Simulation summary

zinc-blende AlSb, manganese substituting for aluminum (Mn_Al), 1 × 10^20 defects per cm^3, each with charge -1 and 5 unpaired electrons, no phonon scattering by free carriers
functional: PBEsol (partly with r2SCAN force constants) + T-matrix and Boltzmann transport
remark: the same calculation in r2SCAN missed its lab check on dopants that give free carriers; the defect's scattering is probably a little low; leaves out scattering by the defect's spin or reorientation
reduction of the lattice thermal conductivity at 300 K: 41 %
added thermal resistivity at 300 K: 17 m K/kW

zinc-blende Ge0.5Si0.5, tungsten substituting for silicon (W_Si), modeled as ordered, spin-1/2 defects of charge -1 at 1 × 10²⁶ m⁻³, scattering by free carriers omitted
functional: HSE06 (partly with r2SCAN force constants) + T-matrix and Boltzmann transport
remark: the same calculation in r2SCAN missed its lab check on dopants that give free carriers; leaves out scattering by the defect's spin or reorientation; from a small supercell, whose images affect the defect strongly; the real, disordered material conducts heat much less well; the force constants are rough
reduction of the lattice thermal conductivity at 300 K: 74 %
added thermal resistivity at 300 K: 21 m K/kW

ZnTe (space group F-43m), vacancy on Te's site, charge +2, no free-carrier scattering, 1e20 defects/cm³
functional: HSE06 (partly with r2SCAN force constants) + T-matrix and Boltzmann transport
remark: the same calculation in r2SCAN missed its lab check on dopants that give free carriers; the defect's scattering is probably a little low; a lower structure may have been missed; this charge state may not be the stable one
reduction of the lattice thermal conductivity at 300 K: 65 %
added thermal resistivity at 300 K: 100 m K/kW

wurtzite AlN, titanium substituting for aluminum (Ti_Al), q = -1, S = 2/2, n_def = 1×10²⁰ cm⁻³, without phonon–carrier scattering, orientational average
functional: PBEsol (partly with r2SCAN force constants) + T-matrix and Boltzmann transport
remark: the same calculation in r2SCAN missed its lab check on dopants that give free carriers; the defect's scattering is probably a little low; leaves out scattering by the defect's spin or reorientation
reduction of the lattice thermal conductivity at 300 K: 54 %
added thermal resistivity at 300 K: 3.7 m K/kW

3C-SiC (space group F-43m), In on C's site, charge +1, 2 unpaired electrons, no free-carrier scattering, 1e20 defects/cm³
functional: r2SCAN + T-matrix and Boltzmann transport
remark: this method missed its lab check on dopants that give free carriers; the defect's scattering is probably a little low; leaves out scattering by the defect's spin or reorientation; may not be converged in the phonon mesh; rough, as its electronic state depends on the k-points
reduction of the lattice thermal conductivity at 300 K: 73 %
added thermal resistivity at 300 K: 5.2 m K/kW

sapphire (Al2O3), sulfur substituting for oxygen (S_O), q = +4, S relaxed into a vacancy–S_i-like complex, phonon–electron scattering omitted, n_def = 1 × 10^20 cm^-3, directional avg.
functional: r2SCAN + T-matrix and Boltzmann transport
remark: this method missed its lab check on dopants that give free carriers; the defect's scattering is probably a little low
reduction of the lattice thermal conductivity at 300 K: 39 %
added thermal resistivity at 300 K: 16 m K/kW